Ni2Si (Pnma), interstitial Br, another low site, Br takes a site of Si and pushes that atom out, Br next to 10 Ni and 1 Si, one Si atom moved from its own site to a site of Ni, host Ni displaced off the lattice sites, 0.19 Å from the nearest ideal Si site | r2SCAN | Bader charge of Br: -0.37 e | Bader volume of Br: 15.3 Å³